Computed values

* WHfO₅ [C2/m], +1% axial strain in the [001] direction: AM05 calculated electronic band gap 1.8 eV
* Sn₂Os₂Pu [I4/mmm]: PET-OMat-S (machine-learned potential) formation energy per atom 0.2 eV per atom
* C₁₀H₉IN₂O [P1̄]: rVV10 bulk modulus B 13 GPa
* Al₂NiCo [Pmma], under biaxial strain of +2% in the (010) plane: PET-OMat-S (machine-learned potential) E_strain 6.277 meV atom⁻¹, mean biaxial stress (tension positive) 4.340 GPa